Compound  Symmetry  Case  Method  Remark  Result
TiAsCl  P3m1  nanosheet, 3 layers  PBE+D3(BJ)  doubtful  IP 4.86 eV
Nb<sub>2</sub>S<sub>2</sub>SeTe  P3m1  neutral V<sub>S</sub> defect (site 1 of 2), 24-atom cell  GGA-PBE  doubtful  electronic DOS in a window of about ±0.4 eV centered on the Fermi energy 0.687 states/eV per atom
BaSi (001)  Cmcm  22.5 Å film  GGA-PBEsol  -  Fermi-level density of states 0.298 states/eV per atom
ordered Hf<sub>0.75</sub>Ti<sub>0.25</sub>N  P-1  vanadium at the Hf position (site 2 of 2), under +1.5% of biaxial strain in the (010) plane ({110} on the underlying cubic axes), 1 in 12  MACE-MPA-0 (machine-learned potential)  -  substitutional energy 1.64 eV
Al<sub>2</sub>NP (11-20)  R3m  5.2 Å film  GGA-PBEsol  doubtful: it includes the strain energy of another functional's geometry  surface formation energy 0.89 J m-2
In<sub>2</sub>Te<sub>5</sub>  I4/m  -  PET-OMat-S (machine-learned potential)  -  Voigt–Reuss–Hill shear modulus 14.29 GPa; VRH-averaged elastic modulus E 32.53 GPa; elastic constant C<sub>11</sub> 30.04 GPa; elastic constant C<sub>12</sub> -4.11 GPa; elastic constant C<sub>13</sub> 11.68 GPa; elastic constant C<sub>33</sub> 54.70 GPa
Sc<sub>3</sub>In<sub>2</sub>GaN<sub>6</sub>  P3m1  -  PET-OMAD-S (machine-learned potential)  -  B<sub>0</sub> 140 GPa
ordered W<sub>0.75</sub>Mo<sub>0.25</sub>Si<sub>2</sub>  P2/m  -  SCAN  -  electronic DOS in a window of about ±0.4 eV centered on the Fermi energy 0.090 states/eV per atom
GdGaO3  C2/m  -  GGA-PBEsol  -  ΔH<sub>f</sub> -2.72 eV per atom
TiGeSb  P4/nmm  neutral Ge<sub>i</sub> defect, 24-atom cell  GGA-PBE  -  electronic DOS in a window of about ±0.4 eV centered on the Fermi energy 0.369 states/eV per atom
LaNiAlSb  Pmn2<sub>1</sub>  -  SevenNet-l3i5 (machine-learned potential)  -  ΔH<sub>f</sub> -0.56 eV per atom
ordered Zn<sub>0.75</sub>Cd<sub>0.25</sub>P<sub>2</sub>  C222  -  PET-OMAD-S (machine-learned potential)  -  volume per atom 18.9 Å3/atom
Ge  Cmcm  (001) surface, 19.8 Å film, hydrogen-capped  GGA-PBE  -  CBM depth below vacuum 3.93 eV
LaLuCO  R3m  -  MACE-MPA-0 (machine-learned potential)  -  ΔH<sub>f</sub> -1.71 eV per atom
AlBN2  Cm  (010) surface, 4.0 Å film  GGA-PBEsol  -  surface formation energy 2.76 J m-2
Sc2GaAlN4  P4/mmm  -  GGA-PBEsol  -  orientationally averaged effective hole mass (harmonic average) 0.251 m_e; Voigt–Reuss–Hill shear modulus 160.7 GPa; VRH-averaged elastic modulus E 388.0 GPa; elastic constant C<sub>11</sub> 466.0 GPa; elastic constant C<sub>12</sub> 70.08 GPa
ordered CdTe<sub>0.75</sub>Se<sub>0.25</sub>  P6<sub>3</sub>mc  -  GGA-PBE  -  ΔH<sub>f</sub> -0.50 eV per atom
ScInAl2N4  I-4  -  GGA-PBEsol  -  computed largest gap near E<sub>F</sub> 2.542 eV; computed electronic gap between occupied and empty levels 2.542 eV
Hf<sub>2</sub>ZrCN<sub>2</sub> (110)  I4mm  6.8 Å film  SevenNet-0 (machine-learned potential)  -  surface formation energy 1.42 J m-2
TiTaAlC (11-20)  P-3m1  6.2 Å film  GGA-PBE  -  surface formation energy 2.59 J m-2
CdI2-type SnSe<sub>2</sub>  -  nanosheet, 3 layers  RPBE+D3  -  IP 6.00 eV
Bi<sub>2</sub>OS<sub>2</sub>  -  nanosheet  PBEsol+D3(BJ)  -  IP 5.35 eV
Hf2S2SeTe  P3m1  I substituting for Te, 1 in 4  r²SCAN+D3(BJ)  -  electronic DOS in a window of about ±0.4 eV centered on the Fermi energy 0.292 states/eV per atom
NbW  Cmme  (010) surface, 6.8 Å film  GGA-PBE  -  WF 4.86 eV